crystal & space group & case & theory & remark & result \\
\hline
hexagonal Mo$_2$Co$_3$Ni & P$\bar{6}$m2 & - & EAM (force field) & - & lowest zone-center optical phonon frequency (negative if imaginary) 49.78 cm^-1 \\
monoclinic SnGe$_3$Se$_2$Te$_2$ & Cm & - & PET-OMat-S (machine-learned potential) & - & lowest zone-center optical phonon frequency (negative if imaginary) 54.00 cm^-1 \\
tetragonal MgCdPt$_2$In$_2$ & P$\bar{4}$m2 & - & HSE & - & lowest zone-center optical phonon frequency (negative if imaginary) 74.35 cm^-1 \\
rhombohedral AuPd$_2$Sn$_2$Sb & R$\bar{3}$m & - & GGA-PBEsol & - & lowest zone-center optical phonon frequency (negative if imaginary) 14.36 cm^-1 \\
Hf2IrPd & Fm-3m & on the lattice of Hf2MnPd & GGA-PBEsol & - & lowest zone-center optical phonon frequency (negative if imaginary) 91.94 cm^-1 \\
cubic Ce$_3$InN & Pm$\bar{3}$m & - & r²SCAN & doubtful & lowest zone-center optical phonon frequency (negative if imaginary) 92.54 cm^-1 \\
GaPbIO6 & P312 & +1% biaxial strain in the (0001) plane, other dimensions held & r²SCAN & - & lowest zone-center optical phonon frequency (negative if imaginary) 73.86 cm^-1; ⟨ε$_∞$⟩ 4.139; isotropically averaged refractive index n(λ → ∞) 2.034 \\
SC16 GaAs & Pa-3 & - & BEEF-vdW & - & lowest zone-center optical phonon frequency (negative if imaginary) 71.28 cm^-1 \\
monoclinic Ba$_4$Hg$_2$BiAsSb$_2$ & Pm & - & PET-MAD-S 1.6 (machine-learned potential) & - & lowest zone-center optical phonon frequency (negative if imaginary) 37.96 cm^-1 \\
trigonal InSiS$_3$ & P$\bar{3}$1m & +1% biaxial strain in the (0001) plane & LDA & - & lowest zone-center optical phonon frequency (negative if imaginary) 51.12 cm^-1 \\
tetragonal PtNi$_4$ & I4/m & -4.5% uniaxial strain along [110], other dimensions held & GGA-PBEsol & - & lowest zone-center optical phonon frequency (negative if imaginary) 168.8 cm^-1 \\
VOsPt2 & P4/mmm & - & PET-OMat-S (machine-learned potential) & - & lowest zone-center optical phonon frequency (negative if imaginary) 82.78 cm^-1 \\